DFT results

formula, space group, system, functional, result, measured
carborundum, #24, at 15 GPa, r2SCAN meta-GGA, lattice constant a 4.258 Å; b 4.370 Å; lattice parameter c 8.807 Å; crystal density 3.250 g/cm^3; ⟨dNN⟩ 1.756 Å; min. C–1NN distance 1.586 Å, "SiC (6H, P63mc) at ambient pressure: density 3.21 g/cm³ (calculated from cell, X-ray)"
Ag4TiTe4, #121, -, HSE06 hybrid DFT, lattice constant a 6.501 Å; lattice parameter c 12.73 Å; crystal density 6.110 g/cm^3; ⟨dNN⟩ 2.711 Å; average bond length from Te to its 5 closest atoms 2.772 Å, -
Hf3As4, #220, -, r2SCAN meta-GGA, lattice constant a 8.109 Å; crystal density 10.40 g/cm^3; ⟨dNN⟩ 2.752 Å; average bond length from Hf to its 8 closest atoms 2.807 Å, -
Mg3ZnSe4, Amm2, -, r2SCAN meta-GGA, lattice constant a 4.201 Å; b 10.14 Å; lattice parameter c 9.958 Å; crystal density 3.556 g/cm^3; ⟨dNN⟩ 2.513 Å; min. Se–1NN distance 2.478 Å, -
WMo2S5Te, P3m1, -, r²SCAN+D3(BJ), lattice constant a 3.226 Å; lattice parameter c 18.93 Å; crystal density 6.461 g/cm^3; ⟨dNN⟩ 2.441 Å; min. Mo–1NN distance 2.394 Å; d_max from Mo to its first coordination shell 2.692 Å, -
Si3GeSn2, #119, +2% biaxial strain in the (001) plane, r2SCAN meta-GGA, lattice constant a 4.225 Å; lattice parameter c 17.32 Å; crystal density 4.236 g/cm^3; ⟨dNN⟩ 2.541 Å; min. Sn–1NN distance 2.595 Å; d_max from Sn to its first coordination shell 2.598 Å, -
InAlGa2TeSe3, #8, -0.8% biaxial strain in the (100) plane, r²SCAN+D3(BJ), lattice constant a 17.04 Å; b 3.859 Å; lattice parameter c 6.689 Å; crystal density 4.916 g/cm^3; ⟨dNN⟩ 2.510 Å; min. In–1NN distance 2.575 Å, -
rock-salt InSe, Fm-3m, -, r2SCAN meta-GGA, lattice constant a 5.863 Å; crystal density 6.387 g/cm^3; ⟨dNN⟩ 2.931 Å; min. Se–1NN distance 2.931 Å; d_max from Se to its first coordination shell 2.931 Å, "InSe (rhombohedral, R3m): density 5.59 g/cm³"